Computed values

With dielectric-dependent r2SCAN hybrid on r2SCAN geometries, we obtain for interstitial Ge at the perfect screw dislocation in Si (space group Fd-3m, no. 227) (Burgers vector 1/2⟨110⟩, line along ⟨110⟩, core structure: glide set, reconstructed with a double period, one defect per 15.4 Å of line) (remark: the same calculation in r2SCAN missed its lab check) a defect–dislocation binding energy at midgap EF, q = 0 at the core and q = +2 in the bulk, positive for attraction of 2.84 eV.
With HSE06 on r2SCAN geometries, we obtain for substitutional As on the Ga site at the Ga-core 90° Shockley partial in GaP (space group F-43m, no. 216) (Burgers vector 1/6⟨112⟩, line along ⟨110⟩, glide plane (111), core structure: glide set, with the double-period reconstruction, one defect per 15.4 Å of line) (remark: the same calculation in r2SCAN missed its lab check in Si; includes the potential of a charged line, which depends on the cell) an Eb to the dislocation (Eb > 0 attractive), EF − E_VBM = 0.75 eV of 2.23 eV and an Eb to the dislocation (Eb > 0 attractive), EF − E_VBM = 1.72 eV of 1.55 eV.